Calculated properties

| compound | space group | system | theory | remark | ω_max(Γ) [1/cm] |
|---|---|---|---|---|---|
| MgAg2SiSe4 | I-4 | on the lattice of MgAg2SiS4 | GGA-PBEsol | without LO-TO splitting | 457 |
| HfCoNiSi2 | I-4m2 | - | r²SCAN | without LO-TO splitting | 520 |
| C15 NbCr2 | - | +1.6% uniaxial strain along [001], other dimensions held | GGA-PBEsol | without LO-TO splitting | 403 |
| ScTi3N4 | Cmmm | - | GGA-PBEsol | without LO-TO splitting | 650 |
| MoCd4 | Im-3m | - | HSE | without LO-TO splitting | 205 |
| TiPtCu2 | P4/mmm | - | BLYP | without LO-TO splitting | 201 |
| AlB4N5 | I-4 | +4.5% biaxial strain in the (001) plane | GGA-PBEsol | without LO-TO splitting | 969 |
| Ti2Rh2Co3Ni | Fmmm | +2.4% uniaxial strain along [001] | HSE | without LO-TO splitting | 301 |
| Sc6O | P-31m | - | GGA-PBEsol | without LO-TO splitting | 376 |
| KAg2PSe4 | I-42m | on the lattice of KAg2PS4 | r²SCAN | without LO-TO splitting | 455 |
| Zn2Cd2Se3Te | Pm | - | PET-OMat-S (machine-learned potential) | without LO-TO splitting | 190 |
| MgTi2Cr | P4/mmm | on the lattice of MgTi2Mo | SevenNet-0 (machine-learned potential) | doubtful: it relaxed to a cell whose proportions differ from the given one's by over 8%; without LO-TO splitting | 267 |
| La2CoSn | R3m | +1.6% biaxial strain in the (11-20) plane, other dimensions held | r²SCAN | without LO-TO splitting | 177 |
| Lu10CuAu | I4/mmm | - | GGA-PBEsol | without LO-TO splitting | 119 |
| HfNbFe | Imma | on the lattice of TaNbFe | r²SCAN | without LO-TO splitting | 352 |
| B19 MoPt | - | - | PET-OMAD-S (machine-learned potential) | without LO-TO splitting | 221 |